DFT results

crystal & system & functional & remark & result \\
\hline
methylated a-SiO$_{2}$ (SiOCH model) with 2.8 Si-CH$_{3}$ and 1.4 OH per nm² & reaction O-H* + SiH2I2 → O-SiH2I* + HI at a full inhibitor layer of (dimethylamino)trimethylsilane (bound by SiMe3(NMe2) + H* → SiC3H9* + C2H7N; 0.7 per nm²), 1.45 nm² cell, gas at 10 Pa & transition-state theory on optB88-vdW//r²SCAN+rVV10 & not checked against measurements; one patch of a glass that a learned potential made; the slab may have a lower form; with estimated vibrations & common logarithm of the net per-site reaction rate in s⁻¹ at 250 °C, competition from other reactions ignored -8.2; common logarithm of the net per-site reaction rate in s⁻¹ at 400 °C, competition from other reactions ignored -6.6; common logarithm of the net per-site reaction rate in s⁻¹ at 550 °C, competition from other reactions ignored -5.5 \\
clean (110) surface of tungsten & reaction MoCl5 → MoCl4* + Cl* at a full inhibitor layer of p-toluidine (bound by toluidine → C7H8N* + ½ H2; 2.0 per nm²), less one molecule per cell,, 1.48 nm² cell, gas at 10 Pa & transition-state theory on r²SCAN+rVV10 & not checked against measurements; from a constrained structure, not a true saddle; other bonds change too; the product can fall back, so it assumes a further step that takes 1 s; with estimated vibrations & common logarithm of the net per-site reaction rate in s⁻¹ at 250 °C, competition from other reactions ignored 0.4; common logarithm of the net per-site reaction rate in s⁻¹ at 400 °C, competition from other reactions ignored 0.5; common logarithm of the net per-site reaction rate in s⁻¹ at 550 °C, competition from other reactions ignored 0.6 \\
amorphous Si$_{3}$N$_{4}$ with surface densities of 4.3 NH$_{2}$ and 4.3 NH per nm² & reaction [C2H3O2]* + MoO2Cl2 → Cl* + [C2H3O2]MoO2Cl at a full inhibitor layer of acetic acid (bound by AcOH + NH2* → C2H3O2* + NH3; 4.3 per nm²), less one molecule per cell,, 1.16 nm² cell, gas at 10 Pa & transition-state theory on rev-vdW-DF2//r²SCAN+rVV10 & not checked against measurements; from a constrained structure, not a true saddle; its edge-sharing tetrahedra may be unusually reactive; one patch of a glass that a learned potential made; the slab has a lower form; with estimated vibrations & common logarithm of the net per-site reaction rate in s⁻¹ at 250 °C, competition from other reactions ignored -7.6; common logarithm of the net per-site reaction rate in s⁻¹ at 400 °C, competition from other reactions ignored -6.0; common logarithm of the net per-site reaction rate in s⁻¹ at 550 °C, competition from other reactions ignored -5.0 \\
amorphous HfO2 with 6.7 F per nm² & reaction MoF6 → MoF5* + F* (with one of the surface's O pulled off it and onto the Mo in the product's settled form), 1.19 nm² cell, gas at 10 Pa & transition-state theory on optB88-vdW//r²SCAN+rVV10 & r2SCAN+rVV10 missed its lab check on sticking probabilities; includes a rearrangement of the surface; one patch of a glass that a learned potential made; the product can fall back, so it assumes a further step that takes 1 s; the slab has a lower form & common logarithm of the net per-site reaction rate in s⁻¹ at 150 °C, competition from other reactions ignored 4.2; common logarithm of the net per-site reaction rate in s⁻¹ at 250 °C, competition from other reactions ignored 4.2; common logarithm of the net per-site reaction rate in s⁻¹ at 350 °C, competition from other reactions ignored 3.6; common logarithm of the net per-site reaction rate in s⁻¹ at 450 °C, competition from other reactions ignored 1.5 \\
clean (0001) surface of ruthenium & reaction [C5H14NSi]* + SiH2(NEt2)2 → NEt2* + [C5H14NSi]SiH2(NEt2)* (SiH2(NEt2)2 = bis(diethylamino)silane) at a full inhibitor layer of (dimethylamino)trimethylsilane (bound by SiMe3(NMe2) → SiC5H14N* + ½ H2; 1.9 per nm²), 1.57 nm² cell, gas at 10 Pa & transition-state theory on r²SCAN+rVV10 & not checked against measurements; from a constrained structure, not a true saddle; the final products' energy is unknown; with estimated vibrations & common logarithm of the net per-site reaction rate in s⁻¹ at 150 °C, competition from other reactions ignored -38.2; common logarithm of the net per-site reaction rate in s⁻¹ at 250 °C, competition from other reactions ignored -31.6; common logarithm of the net per-site reaction rate in s⁻¹ at 350 °C, competition from other reactions ignored -27.1 \\
amorphous Al$_{2}$O$_{3}$ surface with an OH density of 7.2 nm⁻² & reaction [C6H6N]* + Mo(cht)(CO)3 → [C6H6N]Mo(cht)(CO)2* + CO (Mo(cht)(CO)3 = tricarbonyl(cycloheptatriene)molybdenum) at a full inhibitor layer of aniline (bound by aniline + OH* → C6H6N* + H2O; 4.5 per nm²), less one molecule per cell,, 1.11 nm² cell, gas at 10 Pa & transition-state theory on HSE06-D3(BJ)//r²SCAN+rVV10 & not checked against measurements; a spectator ligand has slipped on or left its metal; from a constrained structure, not a true saddle; one patch of a glass that a learned potential made; the slab has a lower form; with estimated vibrations & common logarithm of the net per-site reaction rate in s⁻¹ at 150 °C, competition from other reactions ignored -22.3; common logarithm of the net per-site reaction rate in s⁻¹ at 250 °C, competition from other reactions ignored -18.5; common logarithm of the net per-site reaction rate in s⁻¹ at 350 °C, competition from other reactions ignored -15.9 \\